Simulation summary

- Rb2PdSe2 [Immm]: HSEsol theoretical Eg 1.82 eV
- InCuNi2 [I-4m2, no. 119], (100) surface plane, film thickness 3.7 Å: HSE06 theoretical Eg 0.00 eV
- Cd3BeS4 [I-42m, no. 121], (100) surface plane, film thickness 14.0 Å: HSE06 theoretical Eg 1.66 eV
- InPt4 [Imma, no. 74], (001) surface plane, film thickness 13.9 Å: HISS theoretical Eg 0.00 eV
- CoNiCu3 [R3m]: AM05 theoretical Eg 0.00 eV
- PdRhSe3 [R-3]: HSE06 theoretical Eg 0.00 eV
- AlW4Ta5 [P4/mmm, no. 123], (110) surface plane, film thickness 6.9 Å: HSE12s theoretical Eg 0.00 eV
- In4Al2PAs5 [P1, no. 1]: r²SCAN theoretical Eg 1.07 eV
- CaPSe3 [P21/c], (100) surface, 11.3 Å film: r²SCAN theoretical Eg 2.36 eV
- Zn2Cd3SSe4 [R3m, no. 160], (11-20) surface plane, film thickness 6.2 Å: HSE06 theoretical Eg 2.55 eV
- Ni2Y7Te2 [Imm2, no. 44]: r²SCAN+rVV10 theoretical Eg 0.00 eV
- RhHf5Sb2 [I4/mcm, no. 140], (101) surface plane, film thickness 9.8 Å: HSE06 theoretical Eg 0.00 eV
- Sc3Hf2N4 [C2/m], (001) surface, 6.7 Å film: PBEsol theoretical Eg 0.00 eV
- Bi2TiHf3P2 [P3m1, no. 156], (11-20) surface plane, film thickness 9.4 Å: HSE06 theoretical Eg 0.00 eV
- PdTaTiHf [P4mm, no. 99]: HSE06 theoretical Eg 0.00 eV
- CdRb2SbH [P2_1/m, no. 11]: r²SCAN theoretical Eg 1.74 eV
- Ir2BiO6 [P-31m], (11-20) surface, 5.3 Å film: HISS (remark: not the ground state; doubtful) theoretical Eg 0.84 eV
- Ga2PdHf6 [P-62m, no. 189], (10-10) surface plane, film thickness 6.7 Å: r²SCAN theoretical Eg 0.00 eV
- ZrIn2Br6 [R-3, no. 148]: HSE06 theoretical Eg 2.88 eV
- BaCaO2 [Pnma], (010) surface, 5.5 Å film: HSEsol theoretical Eg 2.47 eV
- TaYGe [P4/nmm, no. 129], (100) surface plane, film thickness 8.0 Å: HSE06 theoretical Eg 0.00 eV
- NiNb2Ge2 [C2/m, no. 12], (100) surface plane, film thickness 12.8 Å: HSE12s theoretical Eg 0.00 eV
- ZnYMgCa [P4mm, no. 99], (110) surface plane, film thickness 5.0 Å: HSE06 theoretical Eg 0.00 eV
- TiZr2HfSi4O16 [P-4m2, no. 115]: HSE06 theoretical Eg 4.20 eV